crystal & space group & functional & result \\
\hline
WO2Cl2 & Cmcm & rVV10 & min. optical phonon freq. at Γ (imag. as negative) 25.31 cm⁻¹ \\
Mg$_3$Te$_2$Se & Immm, No. 71 & r²SCAN+D3(BJ) & mean atomic volume 23.8 Å³ per atom \\